First-principles data

According to rSCAN, ZrAuIn (P6_3/mmc, #194) (remark: doubtful: it includes the strain energy of another functional's geometry) has a ΔE relative to F-43m of 100.0 meV atom⁻¹.
According to EAM (force field), TiAuAl (Immm, #71) has a ΔE relative to F-43m of -340.8 meV atom⁻¹.
According to HSE06, CuGaAl (P4/nmm) (remark: doubtful: it includes the strain energy of another functional's geometry) has a ΔE relative to F-43m of 5.88 meV atom⁻¹.
According to SCAN, ZrPtGe (P-6m2, #187) (remark: doubtful: it includes the strain energy of another functional's geometry) has a ΔE relative to F-43m of 163.4 meV atom⁻¹.